Formula	Case	Theory	Remark	Result
amorphous InZnO_x (In/Zn = 2/1)	hydroxyl's O at interstitial H (charge +1)	HSE06 ΔSCF on r²SCAN geometries	a learned potential made the glass; some sites aren't minima in HSE06; some sites include a lasting rearrangement of the glass	1σ spread of the O 1s core-level binding-energy shift over 32 sites 0.34 eV
wurtzite AlN with Zn on 16.7% of the cation sites and Zr on 16.7% of the cation sites	(0001) film at +1% biaxial strain, one quasi-random Al32Zn8Zr8N48 cell, uniform polarization reversal through the layered hexagonal structure	r2SCAN meta-GGA	not checked against measurements	polarization switching barrier 260.5 meV per formula unit; ΔE between final and initial polarization states, E$_{final}$ − E$_{initial}$, with dopants kept on their original sites -7.6 meV per formula unit; spontaneous polarization P$_s$ (half the switched charge along c) 113.5 μC cm⁻²
gaseous Ge(OH)(iPr-amd)	name: (N,N'-diisopropylacetamidinato)(hydroxo)germanium	r²SCAN-D4//ωB97X-D3(BJ)	not checked against measurements; the ion is at best metastable; a dipole-bound anion wouldn't show in this basis	EA_ad (rearranged anion structure) 0.09 eV
gas-phase dissociation PtHMe(cod)⁻ → PtMe(cod)⁻ (rearranged) + H	cod: 1,5-cyclooctadiene	ωB97M-V//ωB97X-D3(BJ)	not checked against measurements; the ion is at best metastable; a dipole-bound anion wouldn't show in this basis	fragmentation energy at 0 K 2.19 eV
Mg on the Mo site at the (112)[1-10] symmetric tilt grain boundary in C11b MoSi$_2$	substitutional at the most open Mo site, one solute per 0.82 nm²	r2SCAN meta-GGA	not checked against measurements	segregation energy relative to a substitutional site in bulk MoSi$_2$ (negative = favorable segregation) -1.19 eV
gas-phase reaction IrCl3 → IrCl2 + Cl	-	CCSD(T)//PBE0-D3(BJ)	not checked against measurements; the program warned about an electronic state; spin-orbit coupling is treated only roughly	Δ$_r$H(298 K) 230.5 kJ/mol
β-Si3N4(0001) with 6.0 NH2 and 6.0 NH per nm²	band of the antisymmetric deformation of CH3 bonded to O (4 modes per cell) at the reacting site after the step N-H* + SiPh(OMe)3 → N-SiPh(OMe)2* + MeOH, 1.5 nm² cell	DFT (PBEsol)	not checked against measurements; the product may have lower forms	out-of-plane IR intensity per cell 6.2 km/mol
gaseous Fe(C6H6)(C4H6)	name: (benzene)(butadiene)iron	ωB97M-V//ωB97X-D3(BJ)	the ion is at best metastable	Fe 3d contribution to the orbital occupied by the extra electron at the optimized anion geometry 92 %; r$_{rms}$ of the extra electron's orbital in the relaxed anion 1.1 angstrom